Simulation summary

We ran r²SCAN on MoAl2 [P4/mmm] (+0.75% biaxial strain in the (001) plane) and found that its lowest zone-centre optic mode frequency (negative when imaginary) is 162.0 cm⁻¹.
We ran MACE-MPA-0 (machine-learned potential) on Ti3Nb3C2N4 [#156] and found that its heat of formation is -1.17 eV per atom.